Simulation summary

elemental rhodium (Rh) in Fm-3m, cubic, dissolved Sc | RPBE on r²SCAN geometries (remark: the same calculation in r2SCAN missed its lab check on differences between solutes) | activation energy for vacancy-mediated diffusion at equilibrium, referenced to the most stable site: 3.25 eV
columbium (Nb) in Im-3m, cubic, dissolved Os | PBEsol on r²SCAN geometries (remark: the same calculation in r2SCAN missed its lab check on differences between solutes) | activation energy for vacancy-mediated diffusion at equilibrium, referenced to the most stable site: 4.70 eV
hafnium metal (Hf) in P63/mmc, hexagonal, dissolved Li | RPBE on r²SCAN geometries (remark: the same calculation in r2SCAN missed its lab check on differences between solutes) | activation energy for vacancy-mediated diffusion at equilibrium, referenced to the most stable site: 3.10 eV
osmium (Os) in P63/mmc, hexagonal, dissolved Pd | PBEsol on r²SCAN geometries (remark: the same calculation in r2SCAN missed its lab check on differences between solutes) | activation energy for vacancy-mediated diffusion at equilibrium, referenced to the most stable site: 6.35 eV